With PBE+U, we obtain for Rb2Fe2As2O7 in Imm2 an atomic volume of 20.4 Å³/atom. With SevenNet-l3i5 (machine-learned potential), we obtain for MgAlSi in P4/nmm a Voigt–Reuss–Hill shear modulus of 5.54 GPa, a Young's modulus (Voigt–Reuss–Hill average) of 16.11 GPa, an elastic stiffness c11 of 76.05 GPa, an elastic stiffness c12 of 45.17 GPa, an elastic stiffness c13 of 49.54 GPa and an elastic stiffness c33 of 90.77 GPa. With PBE0, we obtain for trigonal CdHgSTe in P3m1 (-1% equibiaxial strain in (0001)) (remark: doubtful: the run may have ended in a false, metastable or unconverged electronic or spin state) a theoretical bandgap of 0.68 eV. With LDA, we obtain for TiCrO2Br2 in Pmm2 (on the lattice of TiCrO2Cl2) a total magnetic moment per atom of 0.66 μB/atom.